{"formula": "AlIn5Ga2Te2Se6", "sg": "Pm", "xc": "rev-vdW-DF2", "In₃GaTeSe₃–Al₃GaTeSe₃ mixing energy (R3m endmembers as reference) [meV per atom]": -2.379}